DFT results

CaZr₄S₈ (calcium zirconium sulfide) (space group C2/m, monoclinic); DFT-r2SCAN; nearest neighbours (Zr–S) 2.53 Å; nearest neighbours (Ca–S) 2.84 Å